Calculated properties

An O atom (bonded to 1 In and 2 Ga; 2.61 Å from the defect) at an O vacancy holding one H (charge -1; as H on metal; the missing O was bonded to 1 In, 2 Ga and 1 Zn; nearest metals Zn at 1.6 Å, In at 2.0 Å, Ga at 2.3 Å, In at 3.2 Å and Ga at 3.4 Å) in low-density non-crystalline InGaZnO4 (mass density 5.24 g/cm³) was studied in LAK on r2SCAN geometries (remark: such values missed their lab check; a learned potential made the glass; it may ionize in a larger cell; metals trap two of the electrons, and in HSE06 such forms are almost never as stable as charge +1; the sign means little, as η is near 1), where its C_Q(¹⁷O) equals -4.30 MHz.